First-principles data

PET-MAD-S 1.6 (machine-learned potential) gives NbW5Mo (space group Fmm2) a formation energy of -0.02 eV/atom.

As measured, GeTe (amorphous) at ambient pressure has an optical gap of 0.52 eV (298 K, photon energy where absorption coefficient is 100 cm-1). r2SCAN+rVV10 predicts that orthorhombic GeTe (at 4 GPa) has a computed band gap of 0.00 eV.